Calculated properties

Formula, Space group, System, Theory, Remark, Result
Pt6Pd4Si5, C2, "Ni_Pt defect (site 5 of 6), 1 in 12", MACE-MPA-0 (machine-learned potential), -, substitutional energy 0.58 eV
stannite-type Cu2HgSnTe4, -, "Ti_Hg defect, 1 in 4", r²SCAN, -, length of lattice vector a 6.256 Å; lattice parameter c 12.35 Å; average bond length at the dopant site (4 nearest neighbors) 2.671 Å; relative variation of the volume per atom -0.240 %
Ge7Si3C4, Cm, "neutral Ge vacancy (site 5 of 7), 42-atom cell", LDA, -, density of states N(E) averaged over approximately E_F ± 0.4 eV 0.175 states/eV per atom
zirconium silicon sulfide, P4/nmm, "As_Si defect, 1 in 8", WC, doubtful: it includes the strain energy of another functional's geometry, substitutional energy 0.22 eV